Calculated properties

DFT-HSE06 gives interstitial O in 4H-SiC (P63mc) (4H polytype, charge +1, spin 1/2, about Cs symmetry, nucleus: C with 4 Si at 1.85 to 1.90 Å, 2.78 Å from the atom with the most spin, mean of 2 alike) an isotropic ¹³C hyperfine coupling a of 19.1 MHz, an axial ¹³C hyperfine coupling b (A∥ = a + 2b) of 3.44 MHz, a net spin on the atom (in its Voronoi cell) of 0.030 electrons, a net s spin on the atom (in its PAW sphere) of 0.003 electrons and a net p spin on the atom (in its PAW sphere) of 0.017 electrons.